| Formula | Space group | System | Theory | Mean outward shift of the defect site's first shell of neighbours [Å] | Largest shift of a host atom [Å] |
|---|---|---|---|---|---|
| PdNi3Ga3Al | R3 | neutral Ga_Pd, 32-site supercell | r2SCAN | -0.003 | 0.104 |